{"formula": "rhombohedral Nb2TiZr2N5", "sg": "R3m, #160", "xc": "DFT (r2SCAN)", "formation energy [eV per atom]": -1.64}